Simulation summary

Calculations on GdSeCl [Pmmn] with r2SCAN+rVV10 yield an avg. Bader charge (Gd) of 1.96 e, an avg. Bader charge (Se) of -1.23 e and an avg. Bader charge (Cl) of -0.73 e.
Calculations on Cs5GaBr6 [C2/m] with r2SCAN+rVV10 yield a shortest Ga–Br bond length of 3.26 Å and a shortest Cs–Br bond length of 3.53 Å.
Calculations on langasite-type STGS with HSE06 yield a calculated energy band gap of 5.82 eV.
Calculations on MnVO4 [C2/m] with r2SCAN+U yield a mean atomic volume of 11.9 A^3/atom.
Calculations on NaInGa2Cl8 [P-3] with r2SCAN+rVV10 yield a Vzz(Na) of -0.24 ×10²¹ V/m², an electric field gradient asymmetry η at the sodium nucleus of 0.00, a magnitude of e²qQ/h at the Na site of 0.601 MHz, a frequency of the uppermost Na NQR line of 0.301 MHz, a Vzz(In) of -0.055 ×10²¹ V/m² and an electric field gradient asymmetry η at the indium nucleus of 0.00.
Calculations on Ac6PuO12 [R-3] with r2SCAN shifted to the HSE06 gap yield an ordinary index no at 589 nm (E ⊥ c) of 2.05 and a refractive index along the c axis at 589 nm of 2.01.
With r2SCAN+rVV10, we obtain for Na2LiBiCl6 [R3] a magnitude of e²qQ/h at the Bi site of 3.98 MHz and a frequency of the uppermost Bi NQR line of 0.663 MHz.
With r2SCAN, we obtain for Hf3Pd [P4/mmm] a CIE 1976 lightness of 83, a CIELAB a* of 0.00, a color parameter b* of 7 and a CIELAB chroma C* of 7.
With r2SCAN, we obtain for La2NiRh2Si3 [Amm2] a lanthanum 5d density of states at the Fermi energy per eV per lanthanum atom of 0.58, a lanthanum 4f density of states at the Fermi energy per eV per lanthanum atom of 0.075, a nickel 3d density of states at the Fermi energy per eV per nickel atom of 0.42, a rhodium 4d density of states at the Fermi energy per eV per rhodium atom of 0.30 and a silicon 3p density of states at the Fermi energy per eV per silicon atom of 0.30.
Calculations on Cs2SbCl4F2 [P-1] with r2SCAN+rVV10 shifted to the HSE06 gap yield a calculated absorption threshold measured from the band-gap energy of 0.05 eV, a direct absorption edge (α = 10 μm⁻¹) of 1.15 eV, an absorption coefficient at 589 nm from direct transitions of 0.00 per μm and an ideal solar cell efficiency for a 0.5 μm thick absorber with direct absorption only of 7.5 %.
With r2SCAN, we obtain for ZnH4C4O4 [C2] a single-crystal elastic constant C11 of 59.2 GPa, a single-crystal elastic constant C12 of 23.8 GPa, a single-crystal elastic constant C13 of 27.5 GPa, a single-crystal elastic constant C22 of 19.7 GPa, a single-crystal elastic constant C23 of 12.6 GPa and a single-crystal elastic constant C33 of 44.5 GPa.
Calculations on BaAu2P [I-4m2] with r2SCAN+rVV10 yield a reflectance trough wavelength of 670 nm and a R_min at the reflectivity dip of 27 %.
With r2SCAN, we obtain for HfTaCAs [P-6m2] a R at λ = 450 nm of 41 %, a R at λ = 550 nm of 50 %, a R at λ = 633 nm of 56 % and a R at λ = 650 nm of 57 %.
With r2SCAN, we obtain for Sr2ZnGa5 [Cmcm] a real dielectric function ε1(633 nm) of 2.7 and an imaginary dielectric function ε2(633 nm) of 24.
Calculations on Pd2Te [I4/mmm] with r2SCAN yield an electronic density of states N(EF) with SO coupling of 0.48 per eV per atom.
Calculations on SrPt2Zn2 [I4/mmm] with r2SCAN yield an unscreened free-electron (Drude) plasma energy of 4.98 eV, a lowest bulk plasmon energy of 11.25 eV, a solar-weighted absorptance of an optically thick sample of 42 %, a VLT (10 nm film) of 28 %, a spectral width of the hyperbolic regime of 0.00 eV and an absorptive part ε2 of the interband dielectric function averaged from 800 to 2500 nm of 24.